Computed values

Within r2SCAN+SOC, a (010) slab of In$_5$ZnPd$_6$ (C2/m, no. 12) (6.8 Å film) (remark: doubtful: the k-mesh, or the interpolation on it, may be too coarse) is found to have a density of states N(E) averaged over approximately E$_F$ ± 0.2 eV of 0.371 states/eV per atom. A (110) slab of InAg$_8$Au$_2$ (C2/m, no. 12) (7.9 Å film) was studied in r²SCAN, where its electron work function equals 4.20 eV. Within PBE0, Ga$_4$Ag$_8$Mg$_4$OF$_{27}$ (Pm, no. 6) is found to have a calculated E$_{gap}$ (HOMO-LUMO) of 2.169 eV and a maximum local spin moment of 0.431 μB. A (010) slab of RaS$_2$ (C2/c, no. 15) (9.6 Å film) was studied in r²SCAN (remark: doubtful: it includes the strain energy of another functional's geometry), where its E$_{surf}$ equals 0.58 J m⁻². A (100) slab of CrW$_2$V$_5$ (I4/mmm, no. 139) (8.5 Å film) was studied in r²SCAN, where its electron work function equals 4.85 eV. Within PBEsol+SOC, vanadium-site scandium (Sc$_{\mathrm{V}}$) in VInO$_4$-V (1 in 4) is found to have a net spin magnetization integrated over the cell of 0.001 μB and a maximum local spin moment of 0.000 μB. Within HSE, Hf$_4$C$_3$Sb (P6$_3$/mmc, no. 194) (remark: doubtful) is found to have a density of states N(E) averaged over approximately E$_F$ ± 0.4 eV of 0.294 states/eV per atom. A neutral Ni-on-P antisite in Ba2NiP (R3m) (28-atom cell) was studied in GGA-PBEsol, where its density of states N(E) averaged over approximately E$_F$ ± 0.4 eV equals 0.682 states/eV per atom.